Simulation summary

Sc₅MgCu₄ (No. 83), (120)-oriented surface; r²SCAN; E_vac − EF: 3.32 eV
Sr₂SmNbO₆ (No. 14); r²SCAN; V/N: 14.5 Å³ per atom
Li2BaCaAl2N4 (P21/c); r²SCAN; modulus of elasticity in shear: 62 GPa; elastic modulus: 151 GPa
SiC (Pbca); r2SCAN, without spin-orbit coupling, over all directions; electron effective mass: 0.42 m₀ [measured: SiC (phase not stated): electron mass = 0.6 m_e (mean value)]